Simulation summary

At the BEEF-vdW level, Ni3Pt (11-20) (No. 166) (6.5 Å film) shows a net spin moment of 0.62 Bohr magnetons per atom. According to hybrid DFT (HSE06), a neutral Ag vacancy (site 3 of 7) in ZnAg14Au (No. 38) (32-atom cell, from the pure elements) (remark: doubtful: it includes the strain energy of another functional's geometry) has a ΔE_f of 0.66 eV. According to MACE-MPA-0 (machine-learned potential), RhMn4La2B4 (No. 69) has a Voigt–Reuss–Hill shear modulus of 48.59 GPa, an aggregate Young's modulus Y (VRH) of 129.0 GPa, a frequency of the highest optical mode at Γ in the computed cell of 586.5 cm-1, a ΔH_mix relative to La2Mn5B4 (Fmmm) and La2Rh5B4 (Fmmm) of 18.1 meV per atom, a ν_VRH of 0.327 and a polycrystalline longitudinal sound velocity of 5.100 km s⁻¹. At the DFT (r2SCAN) level, In6Zr5Hf (001) (No. 71) (19.8 Å film) shows a mean NN distance of 3.111 Å, a film thickness measured between the outermost atomic centers of 17.91 Å and a shortest nearest-neighbor distance of 3.057 Å. At the DFT (r2SCAN) level, ZnHgMg2S4 (No. 156) shows an a-axis lattice constant of 3.995 Å and a unit-cell parameter c of 13.12 Å. According to DFT (r2SCAN), Be substituting for Si in Fe5Si3 (P63/mcm) (1 in 12) (remark: doubtful: the reference from which the result counts may be unsound) has a substitutional energy of 0.39 eV. According to rev-vdW-DF2, Zn2PbSrO2S2 (No. 156) (remark: doubtful) has a directionally averaged hole effective mass (harmonic mean) of 1.408 m₀. At the DFT (r2SCAN) level, In-site Ga in In2Pd4Mg3 (No. 164) (1 in 8) shows an a-axis lattice constant of 4.508 Å, a unit-cell parameter c of 8.591 Å, an average bond length at the dopant site (14 nearest neighbors) of 2.917 Å and a relative change in volume per atom of -1.111 %. According to DFT-PBEsol, Ge-site Al in Cu2GeSe3 (No. 157) (1 in 6) has a substitutional energy of -1.79 eV. According to DFT (r2SCAN), a neutral Ga vacancy in GaPdRuHf (No. 119) (32-atom cell) has a DOS near E_F (about ±0.4 eV) of 0.367 states/eV per atom. At the hybrid DFT (HSE06) level, the (100) surface of MgZnO2 (Pmma) (10.6 Å film) shows an EA of 2.11 eV. At the hybrid DFT (HSE06) level, CuCd2MgO4 (No. 65) shows a conduction-band effective mass of 0.26 m₀. At the hybrid DFT (HSE06) level, TaMo2TiSi4 (No. 25) shows a DOS near E_F (about ±0.4 eV) of 0.356 states/eV per atom. According to r2SCAN+SOC, In3Zr (100) (No. 139) (4.2 Å film) has a surface energy γ of 1.17 J m-2. According to HISS, Zn5Rh6B (No. 71) has a calculated band gap of 0.00 eV. At the DFT (LDA) level, GeSi5C2 (No. 156) shows a DOS near E_F (about ±0.4 eV) of 0.203 states/eV per atom. At the r2SCAN+D3(BJ) level, ZnBeSe2 (010) (No. 26) (6.6 Å film) shows an EA of 2.87 eV. At the vdW-DF2 level, Zr3Y (0001) (No. 194) (7.8 Å film) (remark: doubtful: it includes the strain energy of another functional's geometry) shows a surface energy γ of 1.40 J m-2. At the rev-vdW-DF2 level, P-site Bi in SnCdPAs (No. 1) (1 in 10) (remark: doubtful: it includes the strain energy of another functional's geometry) shows a substitutional energy of 0.65 eV. At the HSE06+D3(BJ) level, Se-site As (site 3 of 4) in SnZrHf2Se8 (No. 10) (1 in 16) (remark: doubtful: it includes the strain energy of another functional's geometry) shows a substitutional energy of 2.00 eV. According to DFT (r2SCAN), CdAg2I4 (No. 121) has a formation energy of -0.63 eV/atom. According to DFT (r2SCAN), the (11-20) surface of LaAg2Zn (R-3m) (9.1 Å film) has a mean NN distance of 2.817 Å, a film thickness measured between the outermost atomic centers of 6.936 Å and a shortest nearest-neighbor distance of 2.709 Å. At the PET-MAD-S 1.6 (machine-learned potential) level, Al3Cu4 (No. 146) shows a formation energy of -0.13 eV/atom. At the DFT (r2SCAN) level, a neutral Sc vacancy (site 1 of 3) in Sc4TeSe3 (No. 47) (32-atom cell) shows a DOS near E_F (about ±0.4 eV) of 0.589 states/eV per atom. According to r2SCAN+D3(BJ)-ATM+SOC, Zn2Hf3Y2 (No. 160) has a DOS near E_F (about ±0.4 eV) of 0.653 states/eV per atom. According to r2SCAN+rVV10, a neutral interstitial H atom in MnLi2TeO6 (No. 5) (30-atom cell) has a net spin magnetisation per cell of 10 μB and a maximum spin magnetic moment on a single atom of 3.384 μB. According to DFT (r2SCAN), Pb-site Al (site 1 of 3) in Pb5S2Te3 (No. 166) (1 in 20) has an a-axis lattice constant of 4.447 Å, a unit-cell parameter c of 54.02 Å, an average bond length at the dopant site (6 nearest neighbors) of 2.973 Å and a relative change in volume per atom of -1.548 %. According to WC, Al8Cd2Sb2AsP5Se2 (No. 6) (remark: doubtful: it includes the strain energy of another functional's geometry) has a formation energy of -0.45 eV/atom. At the hybrid DFT (HSE06) level, a neutral Zr vacancy (site 1 of 2) in TaZr2HfN4 (No. 156) (32-atom cell) shows a DOS near E_F (about ±0.4 eV) of 0.168 states/eV per atom. According to DFT-PBEsol, Hg2SeTe (100) (No. 115) (15.7 Å film) (remark: doubtful: the gap is so narrow that the bands may be crossed or inverted) has a calculated band gap of 0.04 eV. At the DFT-PBEsol level, Al3GaP2Sb2 (No. 8) shows a bulk modulus B_0 of 67 GPa. According to PET-MAD-S 1.6 (machine-learned potential), Y3C2 (11-20) (No. 164) (5.4 Å film) has a surface energy γ of 1.67 J m-2.